First-principles data

At the rev-vdW-DF2 level, the (10-10) face of ZrTi2N3 (No. 164) (d_slab = 5.4 Å) shows a calculated bandgap of 0.00 eV.